Relaxed structures from a DFT study of Sb on Ag's site at the 1/2⟨110⟩ edge dislocation in Ag (Fm-3m)

They can include metastable forms and reference structures, such as a clean host or a free molecule. Learned potentials proposed many of the starting structures, and made any amorphous part.

The defect in the dipole's cell (Ag743Sb), relaxed in PBEsol with the first 502 atoms held:
744
Lattice="44.7243 0 0 0.0742 28.0606 2.4825 0 0 9.93" pbc="T T T"
Ag 17.828 1.309 0.727
Ag 14.84 1.382 0.706
Ag 21.371 8.113 0.733
Ag 26.768 0.944 0.816
Ag 29.738 0.881 0.825
Ag 32.713 0.858 0.827
Ag 35.686 0.871 0.828
Ag 38.652 0.923 0.821
Ag 41.619 1.02 0.801
Ag 23.794 1.052 0.793
Ag 20.813 1.187 0.76
Ag 2.205 8.219 0.763
Ag 18.615 8.267 0.823
Ag 4.942 8.344 0.886
Ag 15.89 8.344 0.969
Ag 7.666 8.354 1.034
Ag 10.408 8.318 1.119
Ag 13.159 8.323 1.093
Ag 7.291 3.689 1.427
Ag 10.323 3.689 1.405
Ag 13.361 3.683 1.412
Ag 16.388 3.652 1.448
Ag 22.384 3.413 1.539
Ag 1.283 3.509 1.516
Ag 19.396 3.549 1.497
Ag 4.277 3.631 1.471
Ag 28.517 10.221 1.529
Ag 31.339 10.193 1.513
Ag 34.165 10.188 1.512
Ag 36.99 10.206 1.524
Ag 39.812 10.262 1.542
Ag 28.304 3.215 1.581
Ag 31.247 3.175 1.585
Ag 34.188 3.17 1.587
Ag 37.128 3.201 1.586
Ag 25.353 3.294 1.567
Ag 40.073 3.27 1.574
Ag 43.03 3.377 1.551
Ag 25.702 10.288 1.553
Ag 22.903 10.407 1.585
Ag 42.62 10.367 1.566
Ag 20.121 10.562 1.635
Ag 39.712 17.345 1.584
Ag 25.831 17.373 1.585
Ag 17.342 10.686 1.708
Ag 23.053 17.515 1.652
Ag 20.268 17.665 1.696
Ag 17.464 17.769 1.726
Ag 14.562 10.723 1.789
Ag 8.808 5.973 2.09
Ag 11.844 5.965 2.076
Ag 14.892 5.957 2.115
Ag 32.773 19.72 2.148
Ag 17.975 5.896 2.209
Ag 5.738 5.956 2.161
Ag 30.025 19.703 2.204
Ag 35.52 19.691 2.205
Ag 41.464 5.625 2.344
Ag 23.972 5.651 2.331
Ag 44.409 5.737 2.311
Ag 21.005 5.773 2.288
Ag 2.676 5.865 2.253
Ag 32.761 12.556 2.338
Ag 27.299 19.698 2.344
Ag 38.246 19.675 2.345
Ag 29.819 5.511 2.363
Ag 32.726 5.492 2.366
Ag 35.631 5.503 2.367
Ag 38.542 5.545 2.361
Ag 26.904 5.562 2.354
Ag 27.154 12.611 2.386
Ag 29.958 12.569 2.353
Ag 35.565 12.558 2.35
Ag 38.371 12.588 2.378
Ag 24.356 12.707 2.422
Ag 41.173 12.672 2.41
Ag 21.567 12.853 2.458
Ag 18.78 12.996 2.5
Ag 24.57 19.807 2.48
Ag 40.269 26.726 2.541
Ag 25.29 26.754 2.535
Ag 22.306 26.885 2.501
Ag 19.326 27.015 2.471
Ag 16.354 27.112 2.452
Ag 15.985 13.076 2.55
Ag 21.801 19.961 2.551
Ag 18.983 20.08 2.573
Ag 31.277 26.631 2.572
Ag 34.289 26.625 2.573
Ag 37.287 26.649 2.564
Ag 28.276 26.666 2.561
Ag 19.32 1.252 3.226
Ag 13.339 1.399 3.183
Ag 16.335 1.353 3.197
Ag 31.307 7.837 3.17
Ag 34.17 7.833 3.171
Ag 25.595 7.933 3.179
Ag 28.447 7.867 3.174
Ag 37.033 7.854 3.174
Ag 39.893 7.911 3.177
Ag 22.768 8.042 3.195
Ag 42.737 8.008 3.181
Ag 0.821 8.142 3.21
Ag 28.582 14.949 3.192
Ag 31.373 14.935 3.154
Ag 34.161 14.929 3.153
Ag 36.953 14.933 3.188
Ag 25.787 15.014 3.243
Ag 39.749 14.986 3.238
Ag 28.253 0.907 3.305
Ag 31.225 0.865 3.309
Ag 34.2 0.86 3.31
Ag 37.169 0.891 3.308
Ag 25.282 0.993 3.289
Ag 40.134 0.966 3.295
Ag 22.304 1.118 3.26
Ag 43.105 1.082 3.269
Ag 19.987 8.192 3.252
Ag 3.578 8.291 3.299
Ag 22.998 15.146 3.287
Ag 20.211 15.298 3.324
Ag 17.251 8.322 3.375
Ag 6.304 8.363 3.445
Ag 17.415 15.407 3.36
Ag 20.63 22.358 3.43
Ag 17.692 22.455 3.404
Ag 14.527 8.338 3.522
Ag 23.609 22.231 3.481
Ag 9.034 8.334 3.572
Ag 11.785 8.315 3.603
Ag 26.657 22.117 3.568
Ag 38.895 22.092 3.571
Ag 29.737 22.073 3.653
Ag 32.779 22.068 3.678
Ag 35.819 22.06 3.653
Ag 5.781 3.67 3.93
Ag 8.806 3.692 3.894
Ag 11.843 3.686 3.887
Ag 14.876 3.675 3.91
Ag 32.771 17.316 3.92
Ag 35.542 17.3 3.949
Ag 23.871 3.349 4.037
Ag 41.549 3.32 4.047
Ag 44.516 3.442 4.017
Ag 20.892 3.481 4.002
Ag 2.778 3.575 3.977
Ag 17.894 3.609 3.955
Ag 27.108 10.249 4.022
Ag 29.928 10.204 4.002
Ag 32.752 10.188 3.993
Ag 35.578 10.193 3.999
Ag 38.402 10.228 4.015
Ag 24.3 10.341 4.05
Ag 41.218 10.309 4.035
Ag 27.222 17.332 4.026
Ag 30.001 17.311 3.951
Ag 38.321 17.31 4.025
Ag 26.83 3.249 4.058
Ag 29.776 3.19 4.066
Ag 32.718 3.168 4.068
Ag 35.658 3.181 4.069
Ag 38.599 3.23 4.064
Ag 44.016 10.436 4.065
Ag 21.511 10.482 4.09
Ag 24.442 17.438 4.104
Ag 18.733 10.634 4.151
Ag 15.952 10.715 4.233
Ag 21.663 17.594 4.159
Ag 18.868 17.723 4.195
Ag 22.225 24.591 4.223
Ag 19.252 24.716 4.192
Ag 13.175 10.72 4.3
Ag 31.262 24.349 4.346
Ag 34.299 24.343 4.347
Ag 28.23 24.369 4.316
Ag 37.328 24.352 4.319
Ag 25.218 24.456 4.268
Ag 16.433 5.937 4.64
Ag 7.278 5.972 4.6
Ag 10.327 5.968 4.559
Ag 13.363 5.963 4.571
Ag 31.397 19.716 4.645
Ag 34.149 19.71 4.645
Ag 19.499 5.839 4.736
Ag 4.199 5.92 4.693
Ag 28.363 5.532 4.842
Ag 31.273 5.498 4.847
Ag 34.178 5.494 4.849
Ag 37.086 5.52 4.848
Ag 25.441 5.602 4.827
Ag 40.001 5.581 4.837
Ag 22.495 5.708 4.795
Ag 42.932 5.678 4.812
Ag 1.173 5.801 4.769
Ag 31.359 12.56 4.825
Ag 34.163 12.555 4.823
Ag 36.968 12.568 4.845
Ag 28.661 19.69 4.751
Ag 36.885 19.673 4.752
Ag 28.556 12.584 4.85
Ag 39.773 12.623 4.877
Ag 25.754 12.651 4.886
Ag 22.96 12.776 4.922
Ag 25.937 19.738 4.901
Ag 17.839 27.069 4.942
Ag 20.174 12.93 4.96
Ag 17.383 13.045 5.007
Ag 23.192 19.886 5.006
Ag 20.397 20.026 5.048
Ag 26.782 26.703 5.033
Ag 38.779 26.68 5.037
Ag 23.798 26.817 5.001
Ag 20.815 26.952 4.968
Ag 29.774 26.643 5.051
Ag 32.783 26.625 5.056
Ag 35.791 26.632 5.053
Ag 32.767 14.932 5.63
Ag 35.556 14.927 5.65
Ag 20.813 1.187 5.725
Ag 17.828 1.309 5.692
Ag 14.84 1.382 5.671
Ag 29.877 7.848 5.654
Ag 32.739 7.832 5.652
Ag 35.602 7.84 5.655
Ag 27.019 7.895 5.659
Ag 38.464 7.878 5.658
Ag 24.177 7.982 5.667
Ag 41.318 7.954 5.66
Ag 21.371 8.113 5.698
Ag 44.147 8.07 5.673
Ag 2.206 8.219 5.728
Ag 29.979 14.938 5.652
Ag 38.352 14.95 5.695
Ag 27.184 14.973 5.7
Ag 24.391 15.073 5.749
Ag 26.768 0.944 5.781
Ag 29.738 0.881 5.79
Ag 32.713 0.858 5.792
Ag 35.686 0.87 5.793
Ag 38.651 0.923 5.786
Ag 41.619 1.02 5.766
Ag 23.794 1.052 5.758
Ag 18.615 8.267 5.788
Ag 21.605 15.224 5.789
Ag 18.814 15.36 5.824
Ag 4.942 8.344 5.851
Ag 15.89 8.344 5.934
Ag 22.113 22.297 5.934
Ag 19.157 22.411 5.897
Ag 7.666 8.354 5.999
Ag 25.123 22.168 6.002
Ag 10.408 8.318 6.084
Ag 13.159 8.323 6.058
Ag 28.201 22.086 6.099
Ag 37.353 22.067 6.1
Ag 31.261 22.07 6.155
Ag 34.295 22.064 6.155
Ag 4.277 3.631 6.436
Ag 7.291 3.689 6.392
Ag 10.324 3.689 6.37
Ag 13.361 3.683 6.378
Ag 16.388 3.652 6.413
Ag 31.386 17.315 6.411
Ag 34.156 17.31 6.41
Ag 28.304 3.215 6.546
Ag 25.353 3.294 6.532
Ag 40.073 3.27 6.54
Ag 22.384 3.413 6.504
Ag 43.03 3.377 6.516
Ag 1.283 3.509 6.481
Ag 19.396 3.549 6.462
Ag 28.517 10.221 6.494
Ag 31.34 10.193 6.478
Ag 34.165 10.188 6.477
Ag 36.99 10.206 6.489
Ag 25.702 10.289 6.518
Ag 39.812 10.262 6.507
Ag 42.62 10.367 6.531
Ag 28.612 17.314 6.467
Ag 36.931 17.296 6.466
Ag 39.712 17.345 6.549
Ag 25.831 17.373 6.55
Ag 31.247 3.175 6.55
Ag 34.188 3.17 6.552
Ag 37.128 3.201 6.55
Ag 22.903 10.407 6.55
Ag 20.121 10.562 6.6
Ag 23.053 17.515 6.617
Ag 17.343 10.687 6.673
Ag 20.268 17.665 6.661
Ag 17.464 17.769 6.691
Ag 23.719 24.522 6.727
Ag 20.736 24.657 6.689
Ag 17.773 24.765 6.664
Ag 14.563 10.723 6.754
Ag 32.781 24.347 6.833
Ag 35.816 24.342 6.819
Ag 26.722 24.403 6.775
Ag 29.744 24.354 6.817
Ag 38.835 24.379 6.779
Ag 11.843 5.965 7.041
Ag 5.738 5.956 7.126
Ag 8.807 5.973 7.055
Ag 14.893 5.957 7.08
Ag 32.773 19.72 7.113
Ag 2.676 5.865 7.218
Ag 17.974 5.896 7.174
Ag 30.026 19.703 7.169
Ag 35.52 19.691 7.17
Ag 29.819 5.511 7.328
Ag 32.726 5.492 7.331
Ag 35.631 5.503 7.332
Ag 38.542 5.546 7.326
Ag 26.904 5.562 7.319
Ag 41.464 5.625 7.309
Ag 23.972 5.651 7.296
Ag 44.409 5.737 7.276
Ag 21.005 5.773 7.252
Ag 29.958 12.569 7.318
Ag 32.761 12.556 7.303
Ag 35.565 12.558 7.314
Ag 38.371 12.589 7.343
Ag 27.299 19.698 7.309
Ag 38.246 19.675 7.31
Ag 27.154 12.611 7.351
Ag 24.356 12.707 7.386
Ag 41.173 12.673 7.375
Ag 21.567 12.853 7.423
Ag 24.57 19.807 7.445
Ag 19.326 27.015 7.436
Ag 16.354 27.112 7.416
Ag 18.78 12.996 7.465
Ag 15.985 13.076 7.515
Ag 21.801 19.961 7.516
Ag 18.983 20.08 7.538
Ag 31.277 26.631 7.537
Ag 34.289 26.625 7.538
Ag 37.287 26.649 7.529
Ag 28.276 26.666 7.526
Ag 40.269 26.726 7.506
Ag 25.29 26.754 7.5
Ag 22.306 26.885 7.466
Ag 13.339 1.398 8.148
Ag 31.307 7.837 8.135
Ag 34.17 7.833 8.136
Ag 25.595 7.933 8.144
Ag 28.447 7.867 8.139
Ag 37.033 7.854 8.139
Ag 39.893 7.911 8.141
Ag 42.737 8.008 8.146
Ag 31.374 14.934 8.119
Ag 34.161 14.929 8.118
Ag 22.304 1.118 8.225
Ag 43.105 1.082 8.234
Ag 19.32 1.252 8.191
Ag 16.335 1.353 8.162
Ag 22.768 8.043 8.16
Ag 0.821 8.142 8.175
Ag 19.987 8.192 8.217
Ag 28.582 14.949 8.157
Ag 36.954 14.932 8.153
Ag 25.787 15.014 8.208
Ag 39.749 14.986 8.203
Ag 28.253 0.907 8.27
Ag 31.225 0.865 8.274
Ag 34.2 0.86 8.275
Ag 37.169 0.891 8.273
Ag 25.282 0.993 8.254
Ag 40.134 0.966 8.26
Ag 3.578 8.291 8.264
Ag 17.251 8.322 8.34
Ag 22.998 15.146 8.252
Ag 20.211 15.298 8.289
Ag 17.414 15.407 8.325
Ag 6.304 8.363 8.41
Ag 23.609 22.231 8.445
Ag 20.63 22.358 8.395
Ag 17.692 22.455 8.369
Ag 9.034 8.333 8.537
Ag 14.527 8.338 8.487
Ag 26.657 22.117 8.533
Ag 38.895 22.092 8.536
Ag 11.785 8.315 8.568
Ag 29.736 22.073 8.618
Ag 32.778 22.068 8.644
Ag 35.819 22.06 8.618
Ag 2.778 3.575 8.942
Ag 17.894 3.609 8.92
Ag 5.782 3.67 8.895
Ag 8.805 3.692 8.86
Ag 11.843 3.686 8.852
Ag 14.877 3.675 8.874
Ag 30 17.311 8.915
Ag 32.771 17.316 8.884
Ag 35.542 17.3 8.913
Ag 26.83 3.249 9.023
Ag 29.776 3.19 9.031
Ag 32.718 3.168 9.033
Ag 35.658 3.181 9.034
Ag 38.599 3.23 9.029
Ag 23.871 3.349 9.002
Ag 41.55 3.319 9.012
Ag 44.516 3.442 8.982
Ag 20.893 3.481 8.967
Ag 27.108 10.249 8.987
Ag 29.928 10.204 8.967
Ag 32.752 10.188 8.958
Ag 35.578 10.193 8.964
Ag 38.402 10.228 8.98
Ag 24.3 10.341 9.015
Ag 41.218 10.309 9
Ag 44.016 10.436 9.03
Ag 27.222 17.332 8.99
Ag 38.321 17.309 8.989
Ag 21.51 10.483 9.055
Ag 18.732 10.634 9.116
Ag 24.442 17.438 9.068
Ag 21.663 17.594 9.123
Ag 15.952 10.715 9.198
Ag 18.868 17.723 9.159
Ag 25.218 24.456 9.233
Ag 22.225 24.591 9.188
Ag 19.252 24.716 9.157
Ag 13.175 10.721 9.265
Ag 31.262 24.349 9.311
Ag 34.3 24.343 9.312
Ag 28.231 24.369 9.281
Ag 37.328 24.352 9.284
Ag 10.328 5.968 9.524
Ag 13.363 5.963 9.535
Ag 16.434 5.937 9.606
Ag 7.278 5.973 9.566
Ag 31.397 19.716 9.609
Ag 34.149 19.71 9.609
Ag 1.173 5.801 9.734
Ag 19.5 5.839 9.701
Ag 4.199 5.92 9.658
Ag 28.661 19.69 9.715
Ag 36.885 19.673 9.716
Ag 28.363 5.532 9.807
Ag 31.273 5.498 9.812
Ag 34.178 5.494 9.814
Ag 37.086 5.52 9.813
Ag 25.441 5.602 9.792
Ag 40.001 5.581 9.802
Ag 22.495 5.708 9.76
Ag 42.932 5.678 9.777
Ag 28.556 12.584 9.816
Ag 31.36 12.56 9.79
Ag 34.163 12.555 9.788
Ag 36.968 12.568 9.81
Ag 39.773 12.623 9.842
Ag 25.754 12.651 9.851
Ag 22.961 12.776 9.887
Ag 20.174 12.93 9.925
Ag 25.937 19.739 9.865
Ag 20.815 26.952 9.932
Ag 17.839 27.069 9.906
Ag 17.383 13.045 9.972
Ag 23.192 19.886 9.97
Ag 20.397 20.026 10.012
Ag 29.774 26.643 10.015
Ag 32.783 26.625 10.02
Ag 35.791 26.632 10.017
Ag 26.782 26.703 9.997
Ag 38.779 26.68 10.001
Ag 23.798 26.817 9.965
Ag 29.877 7.848 10.619
Ag 32.739 7.832 10.617
Ag 35.602 7.84 10.62
Ag 27.019 7.895 10.624
Ag 38.464 7.878 10.623
Ag 24.177 7.982 10.632
Ag 41.318 7.954 10.625
Ag 44.147 8.07 10.638
Ag 29.979 14.938 10.616
Ag 32.767 14.932 10.595
Ag 35.557 14.928 10.613
Ag 38.352 14.95 10.66
Ag 27.184 14.973 10.664
Ag 24.391 15.073 10.713
Ag 21.605 15.224 10.753
Ag 18.814 15.36 10.788
Ag 22.113 22.297 10.898
Ag 19.158 22.411 10.861
Ag 25.123 22.168 10.966
Ag 28.2 22.085 11.064
Ag 31.261 22.07 11.119
Ag 34.295 22.064 11.119
Ag 37.354 22.067 11.065
Ag 28.612 17.314 11.432
Ag 31.387 17.315 11.375
Ag 34.156 17.31 11.374
Ag 36.93 17.296 11.43
Ag 17.773 24.765 11.628
Ag 26.722 24.403 11.739
Ag 38.835 24.379 11.743
Ag 23.719 24.522 11.691
Ag 20.736 24.657 11.653
Ag 32.781 24.346 11.797
Ag 35.816 24.342 11.783
Ag 29.744 24.354 11.781
Ag 2.85 1.28 0.738
Ag 5.83 1.374 0.711
Ag 8.823 1.409 0.698
Ag 11.835 1.409 0.698
Ag 44.593 1.15 0.771
Ag 0.684 10.513 1.605
Ag 42.486 17.478 1.649
Ag 3.462 10.656 1.67
Ag 0.543 17.63 1.694
Ag 3.341 17.735 1.733
Ag 14.65 17.822 1.746
Ag 6.243 10.726 1.754
Ag 9.02 10.726 1.82
Ag 11.79 10.718 1.833
Ag 6.173 17.774 1.776
Ag 9.01 17.832 1.769
Ag 11.829 17.843 1.759
Ag 43.964 12.809 2.443
Ag 4.47 27.097 2.448
Ag 7.437 27.162 2.438
Ag 10.412 27.181 2.444
Ag 13.386 27.165 2.446
Ag 2.027 12.958 2.484
Ag 4.818 13.059 2.533
Ag 40.972 19.775 2.482
Ag 43.246 26.85 2.509
Ag 1.498 26.986 2.479
Ag 7.614 13.097 2.582
Ag 10.404 13.102 2.608
Ag 13.193 13.098 2.594
Ag 43.736 19.927 2.556
Ag 1.823 20.054 2.58
Ag 4.662 20.14 2.617
Ag 7.577 20.187 2.62
Ag 10.431 20.204 2.589
Ag 13.286 20.193 2.585
Ag 16.14 20.155 2.579
Ag 1.361 1.216 3.237
Ag 4.341 1.331 3.204
Ag 7.324 1.396 3.183
Ag 10.327 1.41 3.179
Ag 42.538 15.106 3.279
Ag 0.6 15.259 3.316
Ag 3.395 15.38 3.357
Ag 6.198 15.442 3.398
Ag 9.004 15.472 3.417
Ag 11.809 15.475 3.413
Ag 14.613 15.458 3.393
Ag 0.181 22.328 3.437
Ag 3.119 22.437 3.405
Ag 6.053 22.515 3.388
Ag 8.977 22.545 3.387
Ag 11.881 22.544 3.392
Ag 14.782 22.516 3.395
Ag 41.935 22.198 3.488
Ag 2.073 10.589 4.117
Ag 41.099 17.404 4.102
Ag 4.852 10.706 4.193
Ag 43.875 17.556 4.155
Ag 1.942 17.693 4.196
Ag 4.756 17.782 4.23
Ag 7.588 17.828 4.247
Ag 10.417 17.844 4.246
Ag 13.24 17.835 4.235
Ag 16.059 17.8 4.219
Ag 43.321 24.558 4.233
Ag 1.568 24.688 4.197
Ag 4.526 24.79 4.164
Ag 16.301 24.805 4.176
Ag 7.477 24.85 4.156
Ag 10.42 24.871 4.169
Ag 13.36 24.857 4.172
Ag 7.633 10.735 4.274
Ag 10.405 10.72 4.316
Ag 40.334 24.428 4.274
Ag 42.569 12.735 4.908
Ag 0.632 12.884 4.944
Ag 39.606 19.71 4.902
Ag 2.988 27.042 4.943
Ag 5.955 27.13 4.922
Ag 14.872 27.144 4.931
Ag 8.922 27.173 4.921
Ag 11.899 27.176 4.928
Ag 3.421 13.017 4.99
Ag 6.216 13.087 5.043
Ag 42.347 19.85 5.01
Ag 41.756 26.785 5.008
Ag 44.736 26.918 4.976
Ag 9.01 13.102 5.082
Ag 11.8 13.099 5.088
Ag 14.59 13.09 5.057
Ag 0.412 19.993 5.052
Ag 3.245 20.101 5.062
Ag 17.564 20.122 5.059
Ag 6.118 20.168 5.063
Ag 8.999 20.198 5.066
Ag 11.858 20.2 5.068
Ag 14.714 20.177 5.064
Ag 44.595 1.148 5.736
Ag 2.85 1.281 5.702
Ag 5.831 1.375 5.673
Ag 8.823 1.41 5.662
Ag 11.834 1.407 5.663
Ag 41.144 15.037 5.742
Ag 43.929 15.18 5.78
Ag 1.993 15.325 5.816
Ag 4.793 15.419 5.858
Ag 16.016 15.438 5.859
Ag 7.603 15.462 5.89
Ag 10.41 15.474 5.898
Ag 13.214 15.467 5.887
Ag 43.43 22.263 5.942
Ag 1.657 22.383 5.897
Ag 4.589 22.476 5.864
Ag 7.515 22.528 5.855
Ag 10.425 22.544 5.867
Ag 13.328 22.532 5.876
Ag 16.235 22.489 5.88
Ag 40.424 22.137 6.006
Ag 0.684 10.511 6.57
Ag 3.462 10.656 6.634
Ag 42.485 17.477 6.614
Ag 6.002 24.829 6.635
Ag 8.944 24.864 6.641
Ag 6.243 10.728 6.717
Ag 0.54 17.627 6.657
Ag 3.343 17.739 6.69
Ag 6.171 17.802 6.711
Ag 9.006 17.835 6.725
Ag 11.833 17.839 6.722
Ag 14.651 17.821 6.71
Ag 41.831 24.489 6.734
Ag 0.088 24.623 6.696
Ag 3.054 24.743 6.659
Ag 14.828 24.834 6.656
Ag 11.887 24.866 6.653
Ag 9.021 10.726 6.784
Ag 11.791 10.716 6.798
Ag 43.964 12.807 7.408
Ag 2.025 12.956 7.447
Ag 40.972 19.774 7.447
Ag 1.504 26.981 7.441
Ag 4.472 27.094 7.414
Ag 7.437 27.16 7.404
Ag 10.407 27.177 7.406
Ag 13.385 27.164 7.411
Ag 4.818 13.057 7.498
Ag 7.615 13.094 7.547
Ag 43.736 19.924 7.519
Ag 1.824 20.05 7.537
Ag 4.665 20.139 7.509
Ag 7.576 20.187 7.51
Ag 10.429 20.2 7.545
Ag 13.285 20.191 7.548
Ag 16.139 20.154 7.544
Ag 43.248 26.849 7.474
Ag 10.406 13.099 7.571
Ag 13.194 13.096 7.559
Ag 7.325 1.4 8.149
Ag 10.328 1.412 8.145
Ag 1.359 1.217 8.203
Ag 4.339 1.336 8.17
Ag 42.537 15.105 8.245
Ag 0.596 15.257 8.28
Ag 3.389 15.372 8.317
Ag 6.051 22.542 8.318
Ag 8.977 22.547 8.34
Ag 6.199 15.436 8.356
Ag 9.011 15.463 8.377
Ag 11.813 15.472 8.378
Ag 14.614 15.457 8.358
Ag 0.186 22.325 8.4
Ag 3.118 22.44 8.359
Ag 11.876 22.541 8.355
Ag 14.78 22.514 8.36
Ag 41.935 22.197 8.451
Ag 2.073 10.589 9.081
Ag 41.098 17.403 9.066
Ag 43.873 17.554 9.121
Ag 4.525 24.797 9.132
Ag 16.299 24.805 9.141
Ag 7.475 24.859 9.124
Ag 10.416 24.871 9.131
Ag 13.356 24.854 9.137
Ag 4.852 10.702 9.157
Ag 7.634 10.73 9.238
Ag 1.937 17.689 9.157
Ag 4.74 17.744 9.178
Ag 7.606 17.79 9.198
Ag 10.422 17.839 9.207
Ag 13.242 17.834 9.201
Ag 16.059 17.8 9.183
Ag 40.336 24.427 9.238
Ag 43.325 24.556 9.196
Ag 1.57 24.688 9.16
Ag 10.406 10.719 9.28
Ag 42.57 12.735 9.874
Ag 0.633 12.885 9.909
Ag 39.607 19.71 9.867
Ag 44.737 26.917 9.94
Ag 2.986 27.047 9.908
Ag 5.953 27.14 9.888
Ag 14.87 27.143 9.894
Ag 8.922 27.178 9.887
Ag 11.897 27.175 9.892
Ag 3.421 13.013 9.955
Ag 6.216 13.077 10.008
Ag 9.011 13.098 10.047
Ag 14.588 13.092 10.023
Ag 42.347 19.851 9.974
Ag 0.408 19.993 10.017
Ag 3.212 20.101 10.028
Ag 17.564 20.122 10.024
Sb 6.121 20.174 10.031
Ag 9.034 20.198 10.031
Ag 11.862 20.2 10.032
Ag 14.713 20.177 10.029
Ag 41.759 26.784 9.972
Ag 11.799 13.1 10.052
Ag 41.145 15.038 10.707
Ag 43.931 15.183 10.745
Ag 1.995 15.324 10.782
Ag 4.795 15.41 10.823
Ag 16.014 15.439 10.825
Ag 10.431 22.549 10.837
Ag 13.329 22.533 10.84
Ag 16.236 22.489 10.846
Ag 7.538 22.566 10.84
Ag 7.603 15.453 10.854
Ag 10.408 15.474 10.864
Ag 13.211 15.47 10.853
Ag 43.429 22.264 10.905
Ag 1.651 22.387 10.867
Ag 4.559 22.512 10.851
Ag 40.425 22.137 10.972
Ag 3.04 24.753 11.631
Ag 6.001 24.834 11.607
Ag 14.829 24.835 11.62
Ag 8.954 24.874 11.613
Ag 11.891 24.868 11.618
Ag 41.831 24.489 11.699
Ag 0.084 24.625 11.661
